Simulation summary

We ran linear response in PBEsol on YGe2 [No. 63] and found that its electron-phonon mass enhancement parameter λ is 0.61.
When BaCd2Tl2 [No. 139] is calculated with r²SCAN, the formation energy per atom is -0.33 eV/atom.
When NaMgP [No. 129] is calculated with r²SCAN, the net magnetic moment μ is 0.00 Bohr magnetons per atom.
We ran r²SCAN on Rh2Sb [No. 225] and found that its ρ(300 K) is 5.3 uOhm cm.